First-principles data

Sc₅Se₅Te [P-1], neutral V_{Se} (site 1 of 3), supercell size: 33 atoms, reference: pure elements by PBEsol → E_f 4.04 eV
I₆NbV [P-31m], neutral Iᵢ, supercell size: 24 atoms, reference: pure elements by MACE-MPA-0 (machine-learned potential) (remark: doubtful: it includes the strain energy of another functional's geometry) → E_f 2.39 eV
BiCa₂Pd₃ [R-3m], neutral Pd_{Bi}, supercell size: 24 atoms, reference: pure elements by PBEsol (remark: doubtful) → E_f -0.30 eV
Mg3TiRh4 [P4/mmm], neutral Rh vacancy, 32-atom cell, from the pure elements by TM (remark: doubtful: it includes the strain energy of another functional's geometry) → E_f 2.08 eV
AlGaPSb [P2/m], neutral V_{Ga}, supercell size: 32 atoms, reference: pure elements by HSE06 (remark: doubtful: it includes the strain energy of another functional's geometry) → E_f 1.28 eV
STe₃Zn₄ [R3m], neutral V_{S}, supercell size: 32 atoms, reference: pure elements by PET-MAD-S 1.6 (machine-learned potential) → E_f 3.45 eV
Ag₃AuBa₈ [R-3m], neutral V_{Ba} (next to 3 Ag), supercell size: 24 atoms, reference: pure elements by HSE06 (remark: doubtful: it includes the strain energy of another functional's geometry) → E_f 1.04 eV
Sr2LaCu9 [C2/m], neutral La-on-Sr antisite, 36-atom cell, from the pure elements by r2SCAN → E_f -0.43 eV
Au₆CaZn₆ [C2/m], neutral V_{Au} (site 1 of 3), supercell size: 26 atoms, reference: pure elements by SevenNet-l3i5 (machine-learned potential) → E_f 0.78 eV
As₄BeCdSn₂ [I-42m], neutral V_{Sn}, supercell size: 32 atoms, reference: pure elements by HSE06 (remark: doubtful: it includes the strain energy of another functional's geometry) → E_f 4.55 eV
SrCu2B2O6 [I4/mcm], neutral F interstitial, 44-atom cell, from the pure elements by r2SCAN (remark: not the ground state) → E_f -1.87 eV
SrRu2IrGa4 [R-3m], neutral Ga vacancy (4-fold site), 32-atom cell, from the pure elements by optB88-vdW (remark: doubtful: it includes the strain energy of another functional's geometry) → E_f 2.05 eV
Li₂S₄ThTl₂ [C2/m], neutral V_{Th}, supercell size: 36 atoms, reference: pure elements by MACE-MPA-0 (machine-learned potential) → E_f 7.93 eV
NbTe₄Zr [C2/m], neutral V_{Zr}, supercell size: 36 atoms, reference: pure elements by HSE06+D3(BJ) (remark: doubtful: it includes the strain energy of another functional's geometry) → E_f 4.46 eV
Mg8Pt2Bi3 [Cmmm], neutral Pt vacancy, 26-atom cell, from the pure elements by LDA (remark: doubtful: it includes the strain energy of another functional's geometry) → E_f 2.91 eV
TaW4S9Te [R3m], neutral S vacancy (site 6 of 9), 45-atom cell, from the pure elements by r2SCAN (remark: doubtful: it includes the strain energy of another functional's geometry) → E_f 2.86 eV
Ni₄Si₄Ti₃ [C2/m], neutral V_{Si} (9-fold site), supercell size: 33 atoms, reference: pure elements by PBEsol → E_f 3.64 eV
GaMg₁₄Zn [P-6m2], neutral V_{Mg} (next to 1 Ga, 10 Mg and 1 Zn), supercell size: 48 atoms, reference: pure elements by OFR2 (remark: doubtful: it includes the strain energy of another functional's geometry) → E_f 0.67 eV
Zn2GeSiN4 [Pm], neutral Zn vacancy (4-fold site), 32-atom cell, from the pure elements by PBEsol → E_f 4.25 eV
Cd₂Te₃Zn [Pm], neutral V_{Te} (site 4 of 6), supercell size: 24 atoms, reference: pure elements by TM (remark: doubtful: it includes the strain energy of another functional's geometry) → E_f 2.71 eV
YSc2Zn [P4mm], neutral Sc vacancy (4-fold site), 32-atom cell, from the pure elements by HSE06 (remark: doubtful: it includes the strain energy of another functional's geometry) → E_f 1.80 eV
MnZnSnSe4 [Imma], neutral Zn vacancy, 28-atom cell, from the pure elements by HSE06 (remark: doubtful: it includes the strain energy of another functional's geometry) → E_f 2.07 eV
Nb2WMo [P4/mmm], neutral Nb vacancy, 32-atom cell, from the pure elements by rev-vdW-DF2 (remark: doubtful: it includes the strain energy of another functional's geometry) → E_f 4.70 eV
Cr₃Ga₂Mn [P4mm], neutral Cr_{Mn}, supercell size: 24 atoms, reference: pure elements by AM05 (remark: doubtful: it includes the strain energy of another functional's geometry) → E_f 0.16 eV
ClFeO₄W [P4/nmm], neutral Clᵢ, supercell size: 28 atoms, reference: pure elements by HSE06 (remark: not the ground state; doubtful: it includes the strain energy of another functional's geometry) → E_f 2.59 eV
Cu2Si [P-62m], neutral H interstitial, 27-atom cell, Cu-rich by PBEsol → E_f 1.33 eV
TiCo4Al3 [I4/mmm], neutral Co-on-Al antisite (site 2 of 2), 32-atom cell, from the pure elements by r2SCAN → E_f 1.24 eV
Ti3InO [Cmcm], neutral Ti vacancy (14-fold site), 30-atom cell, from the pure elements by mBEEF (remark: doubtful: it includes the strain energy of another functional's geometry) → E_f 1.63 eV
Fe2Pt2PdNi3 [P4mm], neutral Ni-on-Fe antisite (next to 4 Ni, 4 Pd and 4 Pt), 32-atom cell, from the pure elements by PET-OMat-S (machine-learned potential) → E_f 0.33 eV
B₂InTa₃ [P6₃/mmc], neutral V_{Ta} (6-fold site), supercell size: 36 atoms, reference: pure elements by LDA (remark: doubtful: it includes the strain energy of another functional's geometry) → E_f 8.01 eV
NbNiSi [Imma], neutral Nb vacancy, 36-atom cell, from the pure elements by BEEF-vdW (remark: doubtful: it includes the strain energy of another functional's geometry) → E_f 2.93 eV
SrNiTeO6 [P312], neutral O vacancy, 27-atom cell, from the pure elements by r2SCAN → E_f 2.25 eV